PBEsol ΔSCF on r2SCAN+rVV10 geometries run on α-cristobalite SiO2(101) with 2.4 OSiMe3 and 2.4 OH per nm², Cl atom (bonded to Mo; one of 3 alike) of intact adsorbed MoCl5, coverage 0.61 per nm² (remark: not checked against measurements; one of several forms of this termination; less sure, as electrons probably drifted into a level that the hole pulls down) finished: core-level Cl 2p3/2 binding-energy shift (relative to Cl bonded to H in gaseous HCl) = -3.15 eV
HSE06 ΔSCF on r2SCAN+rVV10 geometries run on amorphous HfO2 with 6.7 OH per nm², Cl atom (bonded to Hf of the surface) of reacted SiMe2Cl2 (split into C2H6ClSi (on O) and Cl (on Hf)), coverage 0.84 per nm² (remark: not checked against measurements; one small patch, and a learned potential made the glass; other products may be lower) finished: core-level Cl 2p3/2 binding-energy shift (relative to Cl bonded to Si in gaseous SiMe2Cl2) = -2.96 eV
RPBE ΔSCF on r2SCAN+rVV10 geometries run on bare W(110) slab, Cl atom (in ClOW; bonded to W, and to W of the surface) of reacted WOCl4 (split into ClOW (on W) and 3 × Cl (on W)), coverage 0.88 per nm² (remark: not checked against measurements; other products may be lower) finished: core-level Cl 2p3/2 binding-energy shift (relative to Cl bonded to W in gaseous WOCl4, after adding the adsorbate-free surface's work function) = -2.17 eV